Computed values

Q: What does hybrid DFT (HSE06) give for cubic MoP (molybdenum phosphide) in No. 225 (remark: doubtful: it includes the strain energy of another functional's geometry)?
A: The energy relative to the WC-type phase is 828.2 meV per atom.